{"formula": "(010)-oriented CN₂Ta₃ surface", "sg": "Imm2", "case": "13.5 Å thin film", "xc": "PBEsol", "surface energy [J/m²]": 3.79}
{"formula": "Heusler FeCo2Ge", "sg": "Fm-3m", "case": "(110) surface, 4.0 Å film", "xc": "PBEsol", "surface energy [J/m²]": 1.99}
{"formula": "(010)-oriented AlCuNi surface", "sg": "Cm", "case": "5.5 Å thin film", "xc": "PET-OMat-S (machine-learned potential)", "surface energy [J/m²]": 1.65}
{"formula": "TiCd", "sg": "P4/nmm", "case": "(100) surface, 8.6 Å film", "xc": "PET-OMat-S (machine-learned potential)", "surface energy [J/m²]": 1.09}